Calculated properties

With HSE12s, we obtain for NaLiBe<sub>2</sub>P<sub>2</sub> (P-3m1, No. 164) a computed smallest direct gap of 2.687 eV.

With LDA, we obtain for KTlIn<sub>2</sub>Cl<sub>4</sub> (P2/m, No. 10) a computed smallest direct gap of 1.848 eV.

With HISS+SOC, we obtain for Pb<sub>2</sub>HgSSe<sub>2</sub> (P3m1, No. 156) (at the lattice parameters of Cd<sub>2</sub>HgSSe<sub>2</sub>) (remark: doubtful: a control may not isolate what it is meant to, or may not be quite as described) a computed smallest direct gap of 0.912 eV.

With HSE, we obtain for Fr<sub>2</sub>PdH<sub>6</sub> (Fm-3m, No. 225) (P = 2 GPa) a computed smallest direct gap of 4.253 eV.

With HSE, we obtain for ordered Mg<sub>0.2</sub>Cd<sub>0.8</sub>Te (R3m, No. 160) (uniaxial [1-100] strain of +1.5%) a computed smallest direct gap of 1.662 eV, an energy relative to the unstrained cell of 1.004 meV/atom and a uniaxial stress, positive in tension of 0.619 GPa.

With HSE06+D3(BJ), we obtain for ZrSe3 (P21/m) (+1% uniaxial strain along [010]) a computed smallest direct gap of 1.168 eV, an energy relative to the unstrained cell of 0.910 meV/atom and a uniaxial stress, positive in tension of 1.297 GPa.

Calculations on Al<sub>7</sub>As<sub>5</sub>Sb<sub>2</sub> (R3m, No. 160) with HSE yield a computed smallest direct gap of 1.463 eV.

With HSE, we obtain for Ba<sub>2</sub>SrV<sub>2</sub>O<sub>8</sub> (R-3m, No. 166) a computed smallest direct gap of 5.663 eV.

Calculations on K<sub>2</sub>PbBr<sub>4</sub> (C2/m, No. 12) with r²SCAN yield a computed smallest direct gap of 3.462 eV.

Calculations on Ge5SiN8 (R-3m) with LDA (VWN) yield a computed smallest direct gap of 2.096 eV.

With HSE, we obtain for Ca2Cd3Se4Te (Cm) (+2.25% uniaxial strain along [100]) a computed smallest direct gap of 1.992 eV, an energy relative to the unstrained cell of 2.752 meV/atom and a uniaxial stress, positive in tension of 1.454 GPa.

Calculations on AgSiAs (R3m, No. 160) with HSE yield a computed smallest direct gap of 1.914 eV.

Calculations on ZnAsSe<sub>2</sub>S (P-1, No. 2) with DD-RSH-CAM yield a computed smallest direct gap of 2.231 eV.

Calculations on CaYNO (P4/mmm) with HSE12s yield a computed smallest direct gap of 1.879 eV.

With B3PW91, we obtain for ScWN<sub>3</sub> (P2<sub>1</sub>/m, No. 11) (at the lattice parameters of YWN<sub>3</sub>) a computed smallest direct gap of 2.743 eV.

Calculations on In<sub>3</sub>AlP<sub>3</sub>As (Amm2, No. 38) (+2.4% biaxial (010) strain at constant perpendicular cell length) with SCAN+rVV10 yield a computed smallest direct gap of 0.928 eV.